| Crystal | Case | Functional | Result |
|---|---|---|---|
| hfac* + HCOOH* → Hhfac* + HCOO* on Rh(211) | Hhfac: hexafluoroacetylacetone (enol), hfac: hexafluoroacetylacetonate | rev-vdW-DF2 | O-H distance in the transition state (breaking bond) 1.59 Å; O-H distance in the transition state (forming bond) 1.02 Å; magnitude of the transition state's imaginary frequency (rigid slab) 26 cm-1; net Bader charge on the adsorbate in the transition state -1.13 e; zero-point correction to the forward barrier 0.01 eV |
| CH2CCHC(CH2)OH(a) → CH2CCHC(CH2)O(a) + H(a) on the Mo(111) facet | - | rev-vdW-DF2 | O-H distance in the transition state (breaking bond) 1.25 Å; magnitude of the transition state's imaginary frequency (rigid slab) 1294 cm-1; net Bader charge on the adsorbate in the transition state -1.59 e; zero-point correction to the forward barrier -0.17 eV |
| hfac* + CH3OH* → Hhfac* + CH3O* on Ir(111) | Hhfac: hexafluoroacetylacetone (enol), hfac: hexafluoroacetylacetonate | rev-vdW-DF2 | O-H distance in the transition state (breaking bond) 1.57 Å; O-H distance in the transition state (forming bond) 1.05 Å; magnitude of the transition state's imaginary frequency (rigid slab) 110 cm-1; net Bader charge on the adsorbate in the transition state -1.07 e; zero-point correction to the forward barrier -0.06 eV |